Computed values

| Compound | Space group | System | Theory | Remark | Result |
|---|---|---|---|---|---|
| NaRh2H2 | I4/mmm | - | DFT (r2SCAN) | the magnetic order is undecided | net magnetization 0.00 Bohr magnetons per atom |
| PbPo | Fm-3m | temperature: 300 | Boltzmann equation in r2SCAN+rVV10 | - | average κ_lat (r2SCAN+vdW, 300 K) 1.77 W/m·K; lowest directional κ_L at 300 K (r2SCAN, phonon BTE) 1.77 W/m·K; ratio of maximum to minimum directional lattice thermal conductivity at 300 K from the Boltzmann transport equation with the r2SCAN functional 1.00; r2SCAN BTE mode-averaged phonon linewidth normalized by frequency at 300 K 6.5 %; proportion of κ_L due to wave-like phonon tunnelling at 300 K (Boltzmann equation, r2SCAN) 6 % |
| TcH | Fm-3m | - | DFT (r2SCAN) | - | formation energy from the elements 0.00 eV/atom |
| Zr2CTe | P63/mmc | - | DFT (PBEsol) | - | resistivity of a square wire of width 8 nm at 300 K 39.0 micro-ohm cm |